Calculations on KFePdF6 [Pmma] with HSE06 yield a volume per atom of 15 Å3/atom. Calculations on CaIrF7 [C2/m] with PBE yield a calculated density of 4.33 g/cm3, a formation energy ΔE_cp relative to the most competing phases of 41 meV/atom and an E_coh per atom of 4.20 eV per atom. Calculations on (C4H4N2)(C2I2) [C2/m] with r2SCAN+D4 yield a formation enthalpy of 0.3 eV per atom. With PBE, we obtain for Gd3ScS6 [P21/m] a formation enthalpy of -2.0 eV per atom. With r2SCAN, we obtain for ZnNi3Fe2O8 [Imm2] a volume per atom of 10 Å3/atom. Calculations on KYbMn2O6 [Cmmm] with r2SCAN yield a volume per atom of 10 Å3/atom. Calculations on TaBe2C2 [P-3m1] (no spin) with r2SCAN yield a volume per atom of 9 Å3/atom. With r2SCAN, we obtain for ZnSbF7 [Imma] a volume per atom of 16 Å3/atom. Calculations on SrSc2O4 [Cmcm] with r2SCAN+U yield a calculated density of 4.56 g/cm3 and a formation energy ΔE_cp relative to the most competing phases of 31 meV/atom. In the lab, SrSc2O4 (Pnma) shows a density of 4.59 g/cm³. Calculations on YZr [Pm-3m] with PBE yield a formation enthalpy of 0.3 eV per atom. With r2SCAN+rVV10, we obtain for RaPtI6 [R-3] a formation enthalpy of -0.8 eV per atom. Calculations on Ni2Pd4CuZn [I4/mmm] with r2SCAN (remark: the magnetic order is undecided) yield a magnetic moment of 0.3 μ_B/atom. Calculations on KAuS2 [P4/mbm] with an optimally tuned hybrid (PBE-based) yield a tuned short-range Fock exchange fraction α of 24.6 % and a quadratic spread of the Wannier function used to tune the functional of 2.18 Å². Calculations on Ba2Mg3CdSb4 [C222] with mBJ yield a calculated E_g^dir − E_g (mBJ) of 0.31 eV. With r2SCAN+U, we obtain for cobaltous iodide (CoI2) [I-43m] a site magnetic moment (max.) of 2.58 μ_B, a saturation magnetization of 0.00 T and a magnetic energy difference ΔE = E_other − E_FM (lowest-energy other order) of -30 meV per magnetic atom. Calculations on K3CuO3 [Cmcm] with r2SCAN yield a magnetic moment of 0.0 μ_B/atom. With PBE, we obtain for LaPt [Cmcm] a magnetic moment of 0.0 μ_B/atom. Calculations on CsWF6 [P-1] with r2SCAN+U yield a calculated density of 4.95 g/cm3 and a formation energy ΔE_cp relative to the most competing phases of -54 meV/atom. Calculations on BaFe2P2 [I4/mmm] with PBEsol yield a formation enthalpy of -0.9 eV per atom. Calculations on H6Si2O [P21] with r2SCAN+D4 yield a formation enthalpy of -0.5 eV per atom. With r2SCAN+rVV10, we obtain for vanadium tribromide (VBr3) [P63/mcm] a magnetic moment of 0.0 μ_B/atom. With PBE, we obtain for MgTa2Co3Sb3 [P3m1] a volume per atom of 18 Å3/atom. With HSE06, we obtain for Li2ZrP2 [P-3m1] a calculated energy gap of 0.1 eV. With HSE06, we obtain for Pb2ZnF6 [Aea2] a calculated energy gap of 5.9 eV.